| formula | symmetry | theory | V/N [Å3/atom] |
|---|---|---|---|
| InBP2 | R3m | PET-OMat-S (machine-learned potential) | 18 |